formula, system, theory, remark, result
a parallel bilayer of GaSe-type AlSe on SnS2 in AbC BccB stacking, "sites lettered from the bottom, anions in capitals, strained to a common lattice", r²SCAN+rVV10, not checked against measurements, energy relative to AbC AbbA stacking -1.25 meV per unit cell; interlayer spacing between the facing atomic planes 3.219 Å; electrostatic potential step (vacuum above minus below) 88.4 mV; interlayer shear mode of rigid layers 16.4 cm-1; interlayer breathing mode of rigid layers 31.0 cm-1; electron transfer from the lower layer to the upper -2.79 ×10¹² cm⁻²
a bilayer of GaSe-type GaInS2 (S-Ga-In-S from the bottom) on PtSe2 in AbC CaaC stacking, "sites lettered from the bottom, anions in capitals, strained to a common lattice", HSE06-D3(BJ) on r²SCAN+rVV10 geometries, "not checked against measurements; sensitive to the layer spacing, which this method didn't relax", energy relative to AbC AbbA stacking 137.90 meV per unit cell
a bilayer of GaSe-type Ga2SSe (S-Ga-Ga-Se from the bottom) on SnS2 midway between AbC AbbA and AbC BccB stacking, "sites lettered from the bottom, anions in capitals, strained to a common lattice", rev-vdW-DF2, not checked against measurements; sensitive to the choice of valence shells, energy relative to AbC AbbA stacking 18.52 meV per unit cell; interlayer spacing between the facing atomic planes 3.154 Å
a parallel bilayer of GaSe-type AlS on PtS2 in AbC CaaC stacking, "sites lettered from the bottom, anions in capitals, strained to a common lattice", optB86b-vdW, not checked against measurements, energy relative to AbC AbbA stacking 73.90 meV per unit cell; interlayer spacing between the facing atomic planes 3.668 Å; electrostatic potential step (vacuum above minus below) 82.2 mV